1. Ta4BP in I422, no. 97: HSE06 (remark: doubtful: it includes the strain energy of another functional's geometry) energy of mixing from Ta2B and Ta2P in the I4/mcm structure -33.66 meV/atom